{"compound": "Ba2Pd5Sb", "space_group": "I4mm", "method": "DFT (r2SCAN)", "colour parameter L*": 73, "a*": 0.00, "b* (CIELAB color)": 7, "CIELAB chroma C*": 7}
{"compound": "Na2NpPuCl8", "space_group": "P2/m", "system": "237Np Mössbauer spectrum", "method": "DFT (r2SCAN)", "neptunium isomer shift referenced to NpAl2 [mm/s]": 30}
{"compound": "MnCo", "space_group": "R-3m", "method": "DFT (r2SCAN)", "average Bader volume of Mn [Å³]": 12.6, "average Bader volume of Co [Å³]": 12.7}
{"compound": "Ba3Ag2Au", "space_group": "Cmmm", "method": "DFT (r2SCAN)", "bulk elastic modulus [GPa]": 29}
{"compound": "C3H9Cl3GaOP", "space_group": "Cc", "method": "r2SCAN+rVV10", "3p orbital population per Cl atom (occupied states)": 5.4, "Cl 3p-band center vs. VBM (occupied states) [eV]": -0.84}
{"compound": "CaNiCuGe2", "space_group": "I-4m2", "method": "DFT (r2SCAN)", "bulk elastic modulus [GPa]": 94}
{"compound": "KGaS2", "space_group": "C2/c", "method": "DFT (r2SCAN)", "average electron effective mass [m0]": 0.34}
{"compound": "La6Ge2TeSe3", "space_group": "C2/m", "method": "r2SCAN+rVV10", "nearest-neighbour bond length d(La–Ge) [Å]": 3.01, "nearest-neighbour bond length d(La–Se) [Å]": 3.03, "nearest-neighbour bond length d(La–Te) [Å]": 3.20}
{"compound": "Tl3SrZn2F9", "space_group": "P-3m1", "method": "DFT (r2SCAN)", "calculated direct gap Eg,dir with spin-orbit coupling included [eV]": 4.31}
{"compound": "GdNiSn", "space_group": "Pnma", "method": "DFT (r2SCAN)", "DOS(EF) [per eV per atom]": 0.63}
{"compound": "RbMnPaN3", "space_group": "P21/m", "method": "DFT (r2SCAN)", "ΔHf [eV atom⁻¹]": -1.07}
{"compound": "double perovskite La2CoPtO6", "method": "r2SCAN+U", "density-of-states mass of conduction electrons [m0]": 4.3, "300 K effective density of conduction-band states NC [cm^-3]": 2.3e+20, "ΔE to next CB (same spin) [eV]": 0.00, "hole eff. mass [m0]": 2.3, "hole DOS mass mdh [m0]": 2.3, "NV (300 K) [cm^-3]": 8.8e+19}
{"compound": "Ba2NiPaO6", "space_group": "Fm-3m", "method": "r2SCAN+U", "atomic volume [Å3/atom]": 14.5}
{"compound": "Sn3PSe2", "space_group": "I4/mmm", "method": "r2SCAN+rVV10", "calculated electronic band gap Eg with SOC included [eV]": 0.00}
{"compound": "CsRbTlF3", "space_group": "P21/m", "method": "DFT (r2SCAN)", "r2SCAN-calculated gap in the absence of spin-orbit effects [eV]": 3.78}
{"compound": "GdCr3(BO3)4", "space_group": "R32", "method": "r2SCAN+U", "energy separation between the spin-up and spin-down valence band maxima [eV]": 0.93, "opposite-spin conduction band edge above the CBM [eV]": 0.22}
{"compound": "Ca5Zn2Bi", "space_group": "I4/mcm", "method": "DFT (r2SCAN)", "DOS(EF) (with SOC) [per eV per atom]": 0.67}
{"compound": "Sn4AsTe7", "space_group": "P-3m1", "method": "r2SCAN+rVV10", "colour parameter L*": 81, "a*": 2, "b* (CIELAB color)": 1, "CIELAB chroma C*": 2}
{"compound": "Sr2AuSn6", "space_group": "Amm2", "method": "DFT (r2SCAN)", "colour parameter L*": 82, "a*": 0.00, "b* (CIELAB color)": 6, "CIELAB chroma C*": 6}
{"compound": "Zn3AsI3", "space_group": "Pm", "method": "r2SCAN+rVV10 shifted to the HSE06 gap", "calculated blueshift of the absorption onset from the bandgap [eV]": 0.15, "threshold energy for direct absorption of 10 per micrometer [eV]": 3.53, "α_dir(589 nm) [per μm]": 0.00, "theoretical maximum power conversion efficiency of a 0.5 μm thick solar cell from direct absorption [%]": 9.7}
{"compound": "YNi3Cu9", "space_group": "C2/m", "method": "DFT (r2SCAN)", "4d orbital population per Y atom (occupied states)": 2.2, "normalized first moment of the occupied Y 4d projected density of states about EF [eV]": -3.15, "3d orbital population per Ni atom (occupied states)": 9.0, "normalized first moment of the occupied Ni 3d projected density of states about EF [eV]": -1.70, "3d orbital population per Cu atom (occupied states)": 9.8, "normalized first moment of the occupied Cu 3d projected density of states about EF [eV]": -3.10}
{"compound": "La3Ag4Au4", "space_group": "Immm", "method": "DFT (r2SCAN)", "lanthanum 5d density of states at the Fermi energy per eV per lanthanum atom": 0.95, "lanthanum 4f density of states at the Fermi energy per eV per lanthanum atom": 0.12, "silver 4d density of states at the Fermi energy per eV per silver atom": 0.039, "gold 5d density of states at the Fermi energy per eV per gold atom": 0.054}
{"compound": "YSc3Se4", "space_group": "Cmmm", "method": "DFT (r2SCAN)", "Drude plasma frequency [eV]": 5.52, "rms electron group velocity at EF [×10⁵ m/s]": 6.50, "figure of merit ρ0λ [×10⁻¹⁶ Ω m²]": 11.0, "lowest plasma frequency ωp [eV]": 5.50, "maximum plasma frequency [eV]": 5.56, "ρλ along the most favorable axis [×10⁻¹⁶ Ω m²]": 10.8}
{"compound": "YMgPt4Al2", "space_group": "R-3m", "method": "DFT (r2SCAN)", "Drude plasma frequency [eV]": 5.11, "rms electron group velocity at EF [×10⁵ m/s]": 6.31, "figure of merit ρ0λ [×10⁻¹⁶ Ω m²]": 13.5, "lowest plasma frequency ωp [eV]": 3.72, "maximum plasma frequency [eV]": 5.68, "ρλ along the most favorable axis [×10⁻¹⁶ Ω m²]": 10.8}